Calculated properties

NbTeBr₃ (No. 13), substitutional arsenic on the tellurium site (AsTe), site fraction 1/8; DFT (r2SCAN) (remark: doubtful: it includes the strain energy of another functional's geometry); substitution energy 0.6 eV
HfPdCu (No. 129), substitutional cobalt on the palladium site (CoPd), site fraction 1/8; PET-OMat-S (machine-learned potential); substitution energy 1.0 eV
VPt₇Ge₂ (No. 139), substitutional hafnium on the vanadium site (Hf_V), site fraction 1/5; DFT (r2SCAN); substitution energy -2.6 eV
Cd₅Hg₃Se₂Te₆ (No. 25), substitutional phosphorus on the tellurium site (PTe) (site 2 of 4), site fraction 1/12; hybrid DFT (HSE06) (remark: doubtful: it includes the strain energy of another functional's geometry); substitution energy 1.9 eV